DFT results

Q: What does r²SCAN give for Hf4AlGeC2 (space group P-6m2)?
A: The imaginary part of the interband dielectric function at 0.5 eV is 30, the imaginary part of the interband dielectric function at 0.75 eV is 27, the imaginary part of the interband dielectric function at 1 eV is 30, the imaginary part of the interband dielectric function at 1.25 eV is 25, the imaginary part of the interband dielectric function at 1.5 eV is 22 and the imaginary part of the interband dielectric function at 2 eV is 14.

Q: What does r2SCAN+rVV10 give for CeInSiS4 (space group P-1)?
A: The density of states effective mass for electrons is 28 mₑ, the effective DOS Nc (T = 300 K) is 3.6e+21 cm^-3, the energy difference from the first conduction band to the next with the same spin is 0.00 eV, the density-of-states mass md* for holes is 24 mₑ, the Nv at 300 K is 2.9e+21 cm^-3 and the spacing between the uppermost valence band and the next one of like spin is 0.03 eV.

Q: What does r²SCAN give for Ti8Al (space group I4/mmm)?
A: The closest Ti–Al contact distance is 2.87 Å and the minimum Ti–Ti interatomic distance is 2.87 Å.

Task: estimate the HSE result for TlH2SCl (space group Pmma).
Answer: calculated Eg (direct) 3.62 eV, calculated band gap with SOC 3.23 eV and calculated minimum direct band gap with spin-orbit coupling 3.23 eV

Q: What does r2SCAN shifted to the HSE06 gap + spin-orbit coupling give for NaYI4 (space group P2/m)?
A: The long-wavelength refractive index is 2.01, the clamped-ion dielectric permittivity ε(∞) is 4.06, the index of refraction at 589 nm is 2.10, the double refraction at long wavelengths is 0.060, the 589 nm birefringence is 0.076 and the reciprocal dispersive power is 16.

Q: What does HSE give for MgAm6WO12 (space group R-3)?
A: The largest unsigned sphere-projected magnetic moment among americium sites is 5.49 Bohr magnetons and the largest unsigned sphere-projected magnetic moment among tungsten sites is 0.47 Bohr magnetons.

Q: What does r²SCAN give for Fe4CoRhSi2 (space group P-4m2)?
A: The mean atomic volume is 11.4 Å3/atom.

Q: What does r²SCAN give for LaPd9Zn3 (space group C2/m)?
A: The formation energy per atom is -0.54 eV per atom.